{"formula": "C28H40NiO2P2", "sg": "P-1", "xc": "r2SCAN+rVV10", "EFG tensor eigenvalue V_zz for O [×10²¹ V/m²]": 12.7, "asymmetry parameter of the electric field gradient at O": 0.24, "unsigned quadrupole coupling constant (QCC) of O [MHz]": 7.85, "position of the highest-frequency peak in the oxygen NQR spectrum [MHz]": 2.33}
{"formula": "CaYIn2", "sg": "P4/mmm", "xc": "DFT (r2SCAN)", "EFG tensor eigenvalue V_zz for In [×10²¹ V/m²]": -4.16, "asymmetry parameter of the electric field gradient at In": 0.88, "unsigned quadrupole coupling constant (QCC) of In [MHz]": 77.7, "position of the highest-frequency peak in the indium NQR spectrum [MHz]": 12.1}
{"formula": "rhombohedral K₄Ce₃ScS₈", "sg": "R-3m", "xc": "r2SCAN+rVV10", "EFG tensor eigenvalue V_zz for Sc [×10²¹ V/m²]": 0.42, "asymmetry parameter of the electric field gradient at Sc": 0.00, "unsigned quadrupole coupling constant (QCC) of Sc [MHz]": 2.22, "position of the highest-frequency peak in the scandium NQR spectrum [MHz]": 0.476}
{"formula": "monoclinic LiBr·2H₂O", "sg": "P2₁/c", "xc": "r2SCAN+rVV10", "EFG tensor eigenvalue V_zz for Li [×10²¹ V/m²]": -0.112, "asymmetry parameter of the electric field gradient at Li": 0.70, "unsigned quadrupole coupling constant (QCC) of Li [MHz]": 0.109, "position of the highest-frequency peak in the lithium NQR spectrum [MHz]": 0.059, "EFG tensor eigenvalue V_zz for Br [×10²¹ V/m²]": 1.71, "asymmetry parameter of the electric field gradient at Br": 0.60}
{"formula": "Hf6Ge2B", "sg": "P-62m", "xc": "DFT (r2SCAN)", "EFG tensor eigenvalue V_zz for Ge [×10²¹ V/m²]": 4.66, "asymmetry parameter of the electric field gradient at Ge": 0.00, "unsigned quadrupole coupling constant (QCC) of Ge [MHz]": 22.1, "position of the highest-frequency peak in the germanium NQR spectrum [MHz]": 3.68, "EFG tensor eigenvalue V_zz for B [×10²¹ V/m²]": -0.99, "asymmetry parameter of the electric field gradient at B": 0.00}
{"formula": "monoclinic Y₂Pd₂Sn", "sg": "C2/c", "xc": "DFT (r2SCAN)", "EFG tensor eigenvalue V_zz for Y [×10²¹ V/m²]": 3.43, "asymmetry parameter of the electric field gradient at Y": 0.15, "EFG tensor eigenvalue V_zz for Pd [×10²¹ V/m²]": 16.9, "asymmetry parameter of the electric field gradient at Pd": 0.03, "unsigned quadrupole coupling constant (QCC) of Pd [MHz]": 270, "position of the highest-frequency peak in the palladium NQR spectrum [MHz]": 81.0}
{"formula": "monoclinic Ca₃Pd₄Sb₂", "sg": "C2/m", "xc": "DFT (r2SCAN)", "EFG tensor eigenvalue V_zz for Sb [×10²¹ V/m²]": -7.45, "asymmetry parameter of the electric field gradient at Sb": 0.21, "unsigned quadrupole coupling constant (QCC) of Sb [MHz]": 97.8, "position of the highest-frequency peak in the antimony NQR spectrum [MHz]": 29.1}
{"formula": "LiBa2Ag4Al5", "sg": "Amm2", "xc": "DFT (r2SCAN)", "EFG tensor eigenvalue V_zz for Li [×10²¹ V/m²]": 0.12, "asymmetry parameter of the electric field gradient at Li": 0.51, "unsigned quadrupole coupling constant (QCC) of Li [MHz]": 0.115, "position of the highest-frequency peak in the lithium NQR spectrum [MHz]": 0.060}
{"formula": "tetragonal La₄Cu₂N", "sg": "I4/mmm", "xc": "DFT (r2SCAN)", "EFG tensor eigenvalue V_zz for Cu [×10²¹ V/m²]": 5.73, "asymmetry parameter of the electric field gradient at Cu": 0.00, "unsigned quadrupole coupling constant (QCC) of Cu [MHz]": 30.5, "position of the highest-frequency peak in the copper NQR spectrum [MHz]": 15.3, "EFG tensor eigenvalue V_zz for N [×10²¹ V/m²]": 1.72, "asymmetry parameter of the electric field gradient at N": 0.00}
{"formula": "rhombohedral Cs₂TlTa₆Cl₁₈", "sg": "R-3", "xc": "r2SCAN+rVV10", "EFG tensor eigenvalue V_zz for Cs [×10²¹ V/m²]": 5.89, "asymmetry parameter of the electric field gradient at Cs": 0.00, "unsigned quadrupole coupling constant (QCC) of Cs [MHz]": 0.488, "position of the highest-frequency peak in the cesium NQR spectrum [MHz]": 0.105, "EFG tensor eigenvalue V_zz for Tl [×10²¹ V/m²]": -1.31, "asymmetry parameter of the electric field gradient at Tl": 0.00}
{"formula": "monoclinic VNi₂Ir₈", "sg": "C2/m", "xc": "DFT (r2SCAN)", "EFG tensor eigenvalue V_zz for V [×10²¹ V/m²]": -0.49, "asymmetry parameter of the electric field gradient at V": 0.20, "unsigned quadrupole coupling constant (QCC) of V [MHz]": 0.612, "position of the highest-frequency peak in the vanadium NQR spectrum [MHz]": 0.131, "EFG tensor eigenvalue V_zz for Ni [×10²¹ V/m²]": -1.44, "asymmetry parameter of the electric field gradient at Ni": 0.86}
{"formula": "rhombohedral Ba₂Mn₂PuN₆", "sg": "R-3m", "xc": "DFT (r2SCAN)", "EFG tensor eigenvalue V_zz for Ba [×10²¹ V/m²]": 9.27, "asymmetry parameter of the electric field gradient at Ba": 0.00, "unsigned quadrupole coupling constant (QCC) of Ba [MHz]": 52.9, "position of the highest-frequency peak in the barium NQR spectrum [MHz]": 26.5, "EFG tensor eigenvalue V_zz for Mn [×10²¹ V/m²]": 6.49, "asymmetry parameter of the electric field gradient at Mn": 0.00}
{"formula": "LaCuNb2O7Cl", "sg": "P4/mmm", "xc": "r2SCAN+U", "EFG tensor eigenvalue V_zz for Cl [×10²¹ V/m²]": -13.1, "asymmetry parameter of the electric field gradient at Cl": 0.02, "unsigned quadrupole coupling constant (QCC) of Cl [MHz]": 25.9, "position of the highest-frequency peak in the chlorine NQR spectrum [MHz]": 13.0}
{"formula": "OII-hafnium oxide", "xc": "DFT (r2SCAN)", "EFG tensor eigenvalue V_zz for Hf [×10²¹ V/m²]": -16.6, "asymmetry parameter of the electric field gradient at Hf": 0.12, "unsigned quadrupole coupling constant (QCC) of Hf [MHz]": 1349, "position of the highest-frequency peak in the hafnium NQR spectrum [MHz]": 289}
{"formula": "tetragonal LaScMgZn", "sg": "P4mm", "xc": "DFT (r2SCAN)", "EFG tensor eigenvalue V_zz for Zn [×10²¹ V/m²]": -1.03, "asymmetry parameter of the electric field gradient at Zn": 0.00, "unsigned quadrupole coupling constant (QCC) of Zn [MHz]": 3.05, "position of the highest-frequency peak in the zinc NQR spectrum [MHz]": 0.915}
{"formula": "AsTe5", "sg": "Cmmm", "xc": "r2SCAN+rVV10", "EFG tensor eigenvalue V_zz for As [×10²¹ V/m²]": -6.23, "asymmetry parameter of the electric field gradient at As": 0.17, "unsigned quadrupole coupling constant (QCC) of As [MHz]": 46.8, "position of the highest-frequency peak in the arsenic NQR spectrum [MHz]": 23.5}
{"formula": "orthorhombic Y₂InAl₂", "sg": "Cmmm", "xc": "DFT (r2SCAN)", "EFG tensor eigenvalue V_zz for Al [×10²¹ V/m²]": 1.29, "asymmetry parameter of the electric field gradient at Al": 0.82, "unsigned quadrupole coupling constant (QCC) of Al [MHz]": 4.56, "position of the highest-frequency peak in the aluminum NQR spectrum [MHz]": 1.24}
{"formula": "CaAu2Ge2", "sg": "I4/mmm", "xc": "DFT (r2SCAN)", "EFG tensor eigenvalue V_zz for Ca [×10²¹ V/m²]": 2.74, "asymmetry parameter of the electric field gradient at Ca": 0.00, "unsigned quadrupole coupling constant (QCC) of Ca [MHz]": 2.70, "position of the highest-frequency peak in the calcium NQR spectrum [MHz]": 0.578, "EFG tensor eigenvalue V_zz for Ge [×10²¹ V/m²]": -7.45, "asymmetry parameter of the electric field gradient at Ge": 0.00}
{"formula": "orthorhombic ordered Mg₀.₂₅Cd₀.₇₅Te", "sg": "Amm2", "xc": "r2SCAN+rVV10", "EFG tensor eigenvalue V_zz for Mg [×10²¹ V/m²]": -0.062, "asymmetry parameter of the electric field gradient at Mg": 0.40, "unsigned quadrupole coupling constant (QCC) of Mg [MHz]": 0.299, "position of the highest-frequency peak in the magnesium NQR spectrum [MHz]": 0.087}
{"formula": "rhombohedral V₃C₂", "sg": "R-3c", "xc": "DFT (r2SCAN)", "EFG tensor eigenvalue V_zz for V [×10²¹ V/m²]": 4.62, "asymmetry parameter of the electric field gradient at V": 0.87, "unsigned quadrupole coupling constant (QCC) of V [MHz]": 5.81, "position of the highest-frequency peak in the vanadium NQR spectrum [MHz]": 1.14, "EFG tensor eigenvalue V_zz for C [×10²¹ V/m²]": 0.46, "asymmetry parameter of the electric field gradient at C": 0.00}
{"formula": "monoclinic NdCrOSe₂", "sg": "C2/m", "xc": "DFT (r2SCAN)", "EFG tensor eigenvalue V_zz for O [×10²¹ V/m²]": 3.41, "asymmetry parameter of the electric field gradient at O": 0.08, "unsigned quadrupole coupling constant (QCC) of O [MHz]": 2.11, "position of the highest-frequency peak in the oxygen NQR spectrum [MHz]": 0.632}
{"formula": "monoclinic PbPt(SO₄)₂", "sg": "C2/m", "xc": "DFT (r2SCAN)", "EFG tensor eigenvalue V_zz for Pb [×10²¹ V/m²]": -12.3, "asymmetry parameter of the electric field gradient at Pb": 0.75, "EFG tensor eigenvalue V_zz for S [×10²¹ V/m²]": -3.12, "asymmetry parameter of the electric field gradient at S": 0.49, "unsigned quadrupole coupling constant (QCC) of S [MHz]": 5.23, "position of the highest-frequency peak in the sulfur NQR spectrum [MHz]": 2.72}
{"formula": "orthorhombic Ba₃GaS₄Br", "sg": "Pnma", "xc": "r2SCAN+rVV10", "EFG tensor eigenvalue V_zz for Ga [×10²¹ V/m²]": -2.79, "asymmetry parameter of the electric field gradient at Ga": 0.20, "unsigned quadrupole coupling constant (QCC) of Ga [MHz]": 11.5, "position of the highest-frequency peak in the gallium NQR spectrum [MHz]": 5.81, "EFG tensor eigenvalue V_zz for Br [×10²¹ V/m²]": 4.41, "asymmetry parameter of the electric field gradient at Br": 0.86}
{"formula": "La3Ni2Cu2Si4", "sg": "Immm", "xc": "DFT (r2SCAN)", "EFG tensor eigenvalue V_zz for Cu [×10²¹ V/m²]": 6.78, "asymmetry parameter of the electric field gradient at Cu": 0.35, "unsigned quadrupole coupling constant (QCC) of Cu [MHz]": 36.1, "position of the highest-frequency peak in the copper NQR spectrum [MHz]": 18.4}
{"formula": "rhombohedral Rb₄ScNp₃S₈", "sg": "R-3m", "xc": "r2SCAN+rVV10", "EFG tensor eigenvalue V_zz for Sc [×10²¹ V/m²]": 0.38, "asymmetry parameter of the electric field gradient at Sc": 0.00, "unsigned quadrupole coupling constant (QCC) of Sc [MHz]": 2.04, "position of the highest-frequency peak in the scandium NQR spectrum [MHz]": 0.437}
{"formula": "tetragonal Cd₄BeTe₅", "sg": "I-4", "xc": "r2SCAN+rVV10", "EFG tensor eigenvalue V_zz for Cd [×10²¹ V/m²]": 2.18, "asymmetry parameter of the electric field gradient at Cd": 0.47, "EFG tensor eigenvalue V_zz for Be [×10²¹ V/m²]": 0.008, "asymmetry parameter of the electric field gradient at Be": 0.00, "unsigned quadrupole coupling constant (QCC) of Be [MHz]": 0.0097, "position of the highest-frequency peak in the beryllium NQR spectrum [MHz]": 0.0049}
{"formula": "Rh2GeP", "sg": "Pmc21", "xc": "DFT (r2SCAN)", "EFG tensor eigenvalue V_zz for Ge [×10²¹ V/m²]": -8.43, "asymmetry parameter of the electric field gradient at Ge": 0.73, "unsigned quadrupole coupling constant (QCC) of Ge [MHz]": 40.0, "position of the highest-frequency peak in the germanium NQR spectrum [MHz]": 6.36, "EFG tensor eigenvalue V_zz for P [×10²¹ V/m²]": 5.24, "asymmetry parameter of the electric field gradient at P": 0.85}
{"formula": "rhombohedral Ag₃Sn₃Se₈", "sg": "R-3m", "xc": "r2SCAN+rVV10", "EFG tensor eigenvalue V_zz for Sn [×10²¹ V/m²]": 5.37, "asymmetry parameter of the electric field gradient at Sn": 0.29}
{"formula": "rhombohedral SRO (SrRuO₃)", "sg": "R-3c", "xc": "DFT (r2SCAN)", "EFG tensor eigenvalue V_zz for Sr [×10²¹ V/m²]": 2.88, "asymmetry parameter of the electric field gradient at Sr": 0.00, "unsigned quadrupole coupling constant (QCC) of Sr [MHz]": 21.2, "position of the highest-frequency peak in the strontium NQR spectrum [MHz]": 3.54, "EFG tensor eigenvalue V_zz for Ru [×10²¹ V/m²]": -0.88, "asymmetry parameter of the electric field gradient at Ru": 0.00}
{"formula": "monoclinic Na(H₃PO₄)(HSO₄)", "sg": "P2₁", "xc": "r2SCAN+rVV10", "EFG tensor eigenvalue V_zz for Na [×10²¹ V/m²]": 0.81, "asymmetry parameter of the electric field gradient at Na": 0.35, "unsigned quadrupole coupling constant (QCC) of Na [MHz]": 2.02, "position of the highest-frequency peak in the sodium NQR spectrum [MHz]": 1.03, "EFG tensor eigenvalue V_zz for P [×10²¹ V/m²]": -3.23, "asymmetry parameter of the electric field gradient at P": 0.67}
{"formula": "triclinic C₃₀H₂₄CoN₄O₈", "sg": "P-1", "xc": "r2SCAN+rVV10", "EFG tensor eigenvalue V_zz for Co [×10²¹ V/m²]": -13.9, "asymmetry parameter of the electric field gradient at Co": 0.56, "unsigned quadrupole coupling constant (QCC) of Co [MHz]": 141, "position of the highest-frequency peak in the cobalt NQR spectrum [MHz]": 29.2}
{"formula": "orthorhombic SrPd₂Sb", "sg": "Pnma", "xc": "DFT (r2SCAN)", "EFG tensor eigenvalue V_zz for Sr [×10²¹ V/m²]": 1.97, "asymmetry parameter of the electric field gradient at Sr": 0.27, "unsigned quadrupole coupling constant (QCC) of Sr [MHz]": 14.5, "position of the highest-frequency peak in the strontium NQR spectrum [MHz]": 2.41, "EFG tensor eigenvalue V_zz for Pd [×10²¹ V/m²]": 7.36, "asymmetry parameter of the electric field gradient at Pd": 0.86}